Computed values

When the reaction AlH2(Me-amd)* → AlH2* + Me-amd* on Al-terminated θ-CuAl2(001) (Me-amd: N,N'-dimethylacetamidinate) is calculated with optB88-vdW//rev-vdW-DF2 (remark: the same calculation in rev-vdW-DF2 missed its lab check; DFT didn't follow the whole path), the barrier height from the adsorbed reactant to the transition state is 0.63 eV and the transition-state energy relative to the gas-phase reactant is -1.55 eV.

We ran r2SCAN+rVV10//rev-vdW-DF2 on transfer of CH2CHCH2 from adsorbed Ir(CH2CHCH2) to the Ir(111) surface, leaving an Ir adatom (remark: the same calculation in rev-vdW-DF2 missed its lab check) and found that its barrier height from the adsorbed reactant to the transition state is 1.11 eV.